When a Cl atom (bonded to 3 W of the surface; one of 3 alike) of the adsorbed product of the step TiCl2* → TiCl* + Cl* (earlier: TiCl4 dissociates at its bond to Cl, then the fragment gives Cl to the face) on bare W(110) (coverage 0.88 per nm²) is calculated with r²SCAN ΔSCF on r²SCAN+rVV10 geometries (remark: not checked against measurements; the product may have lower forms), the Cl 2p3/2 binding energy shift relative to Cl bonded to Ti in gas-phase TiCl4 (work function of the adsorbate-free surface added) is -1.52 eV, the Cl 2p3/2 BE shift, initial-state part (adsorbate-free surface WF added, reference: Cl bonded to Ti in gas-phase TiCl4) is 1.18 eV and the electronic relaxation part of the work-function-corrected chlorine 2p3/2 XPS shift vs. Cl attached to Ti in TiCl4 vapour (Φ of the adsorbate-free surface added) is -2.70 eV.

We ran r²SCAN+rVV10 on rescaled r²SCAN geometries on interstitial B in Mo3Si [Pm-3n] (most stable site, B taken from α-rhombohedral B) (remark: not checked against measurements) and found that its E_sol (no ZPE) is 3.49 eV.

When amorphous Ru72Ta18C10 (melt-quenched) is calculated with LDA on PBEsol geometries (remark: a learned potential made the glass), the electronic density of states at the Fermi energy is 0.81 states/(eV atom).

We ran r2SCAN on substitutional silver on the niobium site in NbB2 (niobium diboride) [P6/mmm, hexagonal] (remark: not checked against measurements; the ideal crystal is unstable in this method) and found that its Ag impurity formation energy, referenced to bulk Ag and bulk Nb is 4.44 eV.

When a single La impurity atom in glassy SiOₓ with x = 1.75 (charge 0, mean over cells' lowest sites) is calculated with DD-PBE0 on r²SCAN geometries (remark: not checked against measurements; the glass is a bond-switching model), the solution energy relative to a free lanthanum atom is -3.07 eV.

We ran HSE06 on the complex formed by a substitutional zinc atom and an interstitial carbon atom in diamond cubic elemental silicon (net spin 1 μB at charge -1 and 0 μB at charge -2, in a metastable form at charge -1) (remark: the same atoms are lower as another defect) and found that its (-2/-1) defect level above the top of the valence band is 1.00 eV and its (-2/-1) defect level below the bottom of the conduction band is 0.14 eV.

When Ba on Hf's site next to Nb on Hf's site in monoclinic HfO2 [P21/c] (in its lowest form at each charge) is calculated with r2SCAN (remark: the pair may not be bound; the supercell may bias an open shell's anisotropy; not checked against measurements), the lowest principal value of the defect elastic dipole, q = -3, Fermi energy at the valence-band maximum (expansion positive) is 18.7 eV, the intermediate principal value of the force dipole tensor (elastic dipole, positive for dilation of the crystal) in the -3 charge state, EF at the valence band top is 27.5 eV and the P_max(q = -3, EF = E_VBM), largest eigenvalue of the elastic dipole tensor (positive = expansion) is 40.9 eV.

When the Mn-C pair (Mn on Co's site and interstitial C) in Co [Fm-3m] (108-site supercell, 1.95 Å apart, sharing 4 host neighbours, C beside 5 Co, antiparallel moments) is calculated with PBEsol on rescaled r²SCAN geometries (remark: not checked against measurements), the binding energy Eb (positive values indicate an attractive interaction) is 0.135 eV.

When substitutional manganese on the silicon site in sinoite (disilicon dinitride oxide) (charge -1, spin 2, about C1 symmetry, nucleus: Si with 1 O at 1.64 Å and 3 N at 1.67 to 1.74 Å, 3.13 Å from the atom with the most spin) is calculated with r²SCAN on HSE06 geometries, the Voronoi spin population of the atom is 0.015 electrons.

When an MFM capacitor at V = 0 (film: Pca21 HfO2 (001), both electrodes: Al (111)) (8 cation planes thick, fcc Al strained to fit the film, abrupt single-domain model, polarization counted from cubic fluorite) is calculated with r²SCAN+rVV10 (remark: not checked against measurements; the electrode is strained by up to 7.3%), the out-of-plane electric field in the film (negative when opposite to the polarization) is 1.1 MV/cm.

When the (210) surface plane of Rh (elemental rhodium) [Fm-3m, cubic] (unreconstructed, vicinal to (110)) is calculated with LDA on rescaled PBEsol geometries (remark: not checked against measurements), the E_surf is 3.26 J m⁻².

We ran ωB97X-D3(BJ) on the TiH3F···SiH3F product complex formed by gas-phase ligand exchange between TiH2F2 and SiH4 (singlet) and found that its ΔS with respect to the free reactants at 298 K and 1 bar is -131.9 J/(mol K), its length of the additional Ti-Si bond between the two reactants is 2.48 Å, its Mayer bond order of the additional Ti–Si bond between the two reactants is 0.58, its d(Ti–H) of the shorter extra bond linking the two reactants is 1.97 Å, its MBO(Ti–H) for the shorter additional inter-reactant bond is 0.27 and its titanium–hydrogen interatomic distance (longer additional reactant–reactant bond) is 2.02 Å.